Computed values

rev-vdW-DF2 predicts that In4S4TeSe (P1) has a V/N of 25.2 Å³ per atom.
PBEsol+D3 predicts that the (100) theta-aluminum oxide surface (C2/m) (film thickness 17.4 Å) has an ionization potential of 6.95 eV.
r2SCAN predicts that face-centered cubic actinium has a bulk modulus K of 22 GPa.
HSE06@PBE predicts that a free-standing 2D crystal of WTeSe (C2/m) (2-layer slab) has a calculated band gap of 1.51 eV.
MACE-MPA-0 (machine-learned potential) predicts that GeSn<sub>2</sub>N<sub>4</sub> (P2<sub>1</sub>/m) has a formation energy from the elements of 0.14 eV/atom.
PBEsol gives AlGa<sub>2</sub>PAs<sub>2</sub> (P3m1) a C13 of 36.93 GPa, a C33 of 151.3 GPa and a C44 of 38.99 GPa.
PBE predicts that the (110) surface of GeSiO4 (I41md) (6.5 Å film) has an EA of 5.54 eV.
LDA gives a (010) film of ZrO2 (about 8 Å thick, with Hf for the outermost Zr) an EA of 1.69 eV.
r2SCAN gives a neutral O-site vacancy (5-fold site) in barium manganate(V) (Ba<sub>3</sub>Mn<sub>2</sub>O<sub>8</sub>) (R-3m) (supercell size: 26 atoms) (remark: doubtful: two programs disagree under PBEsol) a largest local magnetic moment (spin contribution) of 3.250 μ_B.
r2SCAN+D3(BJ) gives a free-standing 2D crystal of gallium telluride (GaTe) (R3m) (layer number N = 1) an EA of 3.74 eV.
PBEsol gives Bi4SeS3I4 (Pm) a formation energy from the elements of -0.54 eV/atom.
PBE predicts that a free-standing 2D crystal of MoSSe (remark: doubtful) has an EA of 3.70 eV.